Cr4Ge3 (C2/m)
functional: r2SCAN
net magnetization: 0.00 Bohr magnetons per atom